Calculated properties

Within transition-state theory on ωB97M-V//r²SCAN+rVV10, the reaction O-H* + Mo(cht)(CO)3 → O-Mo(CO)3(cht·H)* (Mo(cht)(CO)3 = tricarbonyl(cycloheptatriene)molybdenum) on a-SiO₂ slab with 4.1 surface OH per nm² (surface cell area 1.45 nm², p = 10 Pa) (remark: r2SCAN+rVV10 missed its lab check on sticking probabilities; a lower path may exist; one patch of a glass that a learned potential made; the slab has a lower form) is found to have a Arrhenius activation energy of the reaction from the adsorbed state (250 °C) of 1.07 eV, a log10 of the rate constant of the reaction from the adsorbed state in s⁻¹ (250 °C) of 3.5, a log10 of the reverse rate constant in s⁻¹ (250 °C) of 1.3 and a log10 of the forward rate per site in s⁻¹, ignoring the reverse reaction (250 °C) of -1.5.

Within transition-state theory on rev-vdW-DF2//r²SCAN+rVV10, the reaction Mo(CO)6 → Mo(CO)5* + CO at a full inhibitor layer of butylamine (bound by BuNH2 → C4H11N*; 1.7 per nm²), less one molecule per cell, on a-Si₃N₄ with 4.3 NH₂/nm² and 4.3 NH/nm² (surface cell area 1.16 nm², p = 10 Pa) (remark: not checked against measurements; its edge-sharing tetrahedra may be unusually reactive; one patch of a glass that a learned potential made; the slab has a lower form; with estimated vibrations) is found to have a Arrhenius activation energy of the reaction from the adsorbed state (250 °C) of 1.17 eV, a log10 of the rate constant of the reaction from the adsorbed state in s⁻¹ (250 °C) of 1.0, a log10 of the reverse rate constant in s⁻¹ (250 °C) of 7.4 and a log10 of the reaction probability per collision (250 °C) of -12.0.